First-principles data

rev-vdW-DF2//r2SCAN+rVV10 predicts that the reaction Ru(dmpd)* + H2 → RuH(dmpd)* + H* (with that H on an atom that held the fragment) on amorphous Ta2O5 with 4.7 OH/nm² after O-H* + Ru(dmpd)2 → O-Ru(dmpd)* + Hdmpd (surface cell area 1.27 nm²) (remark: not checked against measurements; one patch of a glass that a learned potential made; the precursor's own reaction is doubtful; the slab has a lower form) has a ΔE_rxn (separated reactants → adsorbed products) of 0.70 eV.